Computed values

r2SCAN+rVV10 gives antipolar orthorhombic (Pbca) Hf0.5Zr0.5O2 with Ge on 6.25% of the cation sites (clamped to the polar phase's (111) plane at -3% biaxial strain, in its own lowest orientation, one quasi-random Hf15Zr15Ge2O64 cell) a cell volume normalised by the number of cation sites of 32.03 Å3 and a half the trace of the in-plane stress tensor (tensile positive) of -10.5 GPa.

r2SCAN+rVV10 predicts that zinc blende AlN with Zn on 6.25% of the cation sites and compensating vacancies on 2.08% of the N sites (stress-free, one quasi-random Al45Zn3N47 cell) has a cell volume normalised by the number of cation sites of 21.09 Å3.

r2SCAN+rVV10 predicts that polar orthorhombic (Pca21) ZrO2 with Ge on 6.25% of the cation sites ((001) film at -2% biaxial strain, one quasi-random Zr30Ge2O64 cell, lowest unconstrained path found for polarization reversal in 32 formula units) has a transition-state cell volume normalized per cation site of 32.98 Å3 and a theoretical band-gap energy (at the transition state) of 4.4 eV.

r2SCAN+rVV10 gives cubic rocksalt (B1) AlN with magnesium and zirconium substituting 12.5% and 12.5% of the cations, respectively (stress-free, one quasi-random Al36Mg6Zr6N48 cell) a cell volume normalised by the number of cation sites of 18.09 Å3.

r2SCAN+rVV10 predicts that (Mg, Si)-codoped w-GaN with Mg on 16.7% and Si on 16.7% of cation sites (stress-free, one quasi-random Ga32Mg8Si8N48 cell, lowest unconstrained path found for polarization reversal in 48 formula units) has a transition-state cell volume normalized per cation site of 22.75 Å3, a c/a at the transition state of 1.633 and a theoretical band-gap energy (at the transition state) of 2.2 eV.

r2SCAN+rVV10 gives charge-compensated La-doped tetragonal Hf0.5Zr0.5O2 (P42/nmc) with La on 18.8% of cation sites and vacancies on 4.69% of O sites (stress-free, one quasi-random Hf13Zr13La6O61 cell) (remark: the tetragonal cell is distorted, and is tetragonal only on average; nearer to cubic than to tetragonal) a cell volume normalised by the number of cation sites of 35.06 Å3.

r2SCAN+rVV10 gives vacancy-compensated Ba-doped Pca2₁ HfO2, Ba on 3.12% of cation sites and vacancies on 1.56% of O sites ((111) film at +3% biaxial strain, one quasi-random Hf31BaO63 cell, uniform polarization reversal with oxygen crossing the cation planes, through Pbcm) a transition-state cell volume normalized per cation site of 34.04 Å3 and a theoretical band-gap energy (at the transition state) of 4.0 eV.

r2SCAN+rVV10 predicts that (Ca, Si)-codoped w-Al0.75Sc0.25N with Ca on 2.08% and Si on 2.08% of cation sites (stress-free, one quasi-random Al34Sc12SiCaN48 cell) has a cell volume normalised by the number of cation sites of 22.63 Å3, a c/a of 1.556 and a mean wurtzite u value of 0.3903.

r2SCAN+rVV10 predicts that wurtzite ZnO alloyed with Mg at 50% of the cation sites ((0001) film at +2% biaxial strain, one quasi-random Zn24Mg24O48 cell) has a cell volume normalised by the number of cation sites of 23.72 Å3, a c/a of 1.508, a mean wurtzite u value of 0.3987 and a half the trace of the in-plane stress tensor (tensile positive) of 3.4 GPa.

r2SCAN+rVV10 predicts that charge-compensated Pb-doped tetragonal ZrO2 (P42/nmc) with Pb on 6.25% of cation sites and vacancies on 3.12% of O sites (stress-free, one quasi-random Zr30Pb2O62 cell) has a cell volume normalised by the number of cation sites of 34.03 Å3.

r2SCAN+rVV10 gives polar o-HfO2 co-doped on the cation sublattice with La (12.5%) and Nb (12.5%) (stress-free, one quasi-random Hf24La4Nb4O64 cell, uniform polarization reversal through the tetragonal structure) a transition-state cell volume normalized per cation site of 34.68 Å3 and a theoretical band-gap energy (at the transition state) of 3.5 eV.

r2SCAN+rVV10 predicts that (B, La)-codoped w-AlN with B on 4.17% and La on 4.17% of cation sites (stress-free, one quasi-random Al44B2La2N48 cell) has a cell volume normalised by the number of cation sites of 21.04 Å3, a c/a of 1.604 and a mean wurtzite u value of 0.3812.

r2SCAN+rVV10 predicts that polar orthorhombic ZrO2 with Ti substituting for 6.25% of the cations ((111) film at 0% biaxial strain, one quasi-random Zr30Ti2O64 cell, lowest unconstrained path found for polarization reversal in 32 formula units) has a transition-state cell volume normalized per cation site of 33.76 Å3 and a theoretical band-gap energy (at the transition state) of 3.7 eV.

r2SCAN+rVV10 gives wurtzite AlN alloyed with Yb at 33.3% of the cation sites (stress-free, one quasi-random Al32Yb16N48 cell, uniform polarization reversal through the layered hexagonal structure) (remark: 4f levels left out) a transition-state cell volume normalized per cation site of 23.62 Å3, a c/a at the transition state of 1.284 and a theoretical band-gap energy (at the transition state) of 1.9 eV.

r2SCAN+rVV10 predicts that wurtzite Al0.75Sc0.25N with In on 8.33% of the cation sites (stress-free, one quasi-random Al32Sc12In4N48 cell) has a cell volume normalised by the number of cation sites of 23.22 Å3, a c/a of 1.562 and a mean wurtzite u value of 0.3891.

r2SCAN+rVV10 gives polar orthorhombic HfO2 with Ce substituting for 6.25% of the cations ((111) film at +3% biaxial strain, one quasi-random Hf30Ce2O64 cell) a cell volume normalised by the number of cation sites of 34.81 Å3, an avg. polar displacement of anions vs. ideal fluorite lattice sites of 0.242 angstrom and a half the trace of the in-plane stress tensor (tensile positive) of 9.3 GPa.

r2SCAN+rVV10 predicts that polar o-HfO2 co-doped on the cation sublattice with Gd (6.25%) and Nb (6.25%) (stress-free, one quasi-random Hf28Gd2Nb2O64 cell) has a cell volume normalised by the number of cation sites of 33.43 Å3 and an avg. polar displacement of anions vs. ideal fluorite lattice sites of 0.286 angstrom.

r2SCAN+rVV10 gives vacancy-compensated Sb-doped Pca2₁ Hf0.5Zr0.5O2, Sb on 6.25% of cation sites and vacancies on 1.56% of O sites (stress-free, one quasi-random Hf15Zr15Sb2O63 cell, lowest unconstrained path found for polarization reversal in 32 formula units) a transition-state cell volume normalized per cation site of 33.93 Å3 and a theoretical band-gap energy (at the transition state) of 3.1 eV.

r2SCAN+rVV10 predicts that vacancy-compensated In-doped Pca2₁ Hf0.5Zr0.5O2, In on 18.8% of cation sites and vacancies on 4.69% of O sites (stress-free, one quasi-random Hf13Zr13In6O61 cell, lowest unconstrained path found for polarization reversal in 32 formula units) (remark: the polar phase is strongly distorted; a more distorted form of the stress-free polar phase is lower) has a transition-state cell volume normalized per cation site of 34.04 Å3 and a theoretical band-gap energy (at the transition state) of 3.5 eV.

r2SCAN+rVV10 gives antipolar orthorhombic (Pbca) Hf0.5Zr0.5O2 with Ca on 3.12% of the cation sites and compensating vacancies on 1.56% of the O sites (clamped to the polar phase's (001) plane at -1% biaxial strain, in its own lowest orientation, one quasi-random Zr16Hf15CaO63 cell) a cell volume normalised by the number of cation sites of 33.19 Å3 and a half the trace of the in-plane stress tensor (tensile positive) of -3.2 GPa.

r2SCAN+rVV10 predicts that polar orthorhombic (Pca21) ZrO2 (clamped to the polar phase's (111) plane at +1% biaxial strain, in its own lowest orientation) has a cell volume normalised by the number of cation sites of 34.29 Å3 and a half the trace of the in-plane stress tensor (tensile positive) of 3.4 GPa.

r2SCAN+rVV10 predicts that wurtzite Al0.67Sc0.33N doped with Mg on 12.5% of cation sites and charge-compensated by vacancies on 4.17% of the N sites (stress-free, one quasi-random Al26Sc16Mg6N46 cell, uniform polarization reversal through the layered hexagonal structure) has a transition-state cell volume normalized per cation site of 22.87 Å3, a c/a at the transition state of 1.318 and a theoretical band-gap energy (at the transition state) of 0.8 eV.

r2SCAN+rVV10 predicts that (La,Ti):Hf0.5Zr0.5O2, tetragonal P42/nmc, 12.5% La plus 6.25% Ti cation-site substitution with compensating vacancies on 3.12% of O sites (stress-free, one quasi-random Hf13Zr13La4Ti2O62 cell) (remark: the tetragonal cell is distorted, and is tetragonal only on average) has a cell volume normalised by the number of cation sites of 34.42 Å3.

r2SCAN+rVV10 gives wurtzite GaN with La on 16.7% of the cation sites ((0001) film at -1% biaxial strain, one quasi-random Ga40La8N48 cell) a cell volume normalised by the number of cation sites of 25.01 Å3, a c/a of 1.637, a mean wurtzite u value of 0.3769 and a half the trace of the in-plane stress tensor (tensile positive) of -3.2 GPa.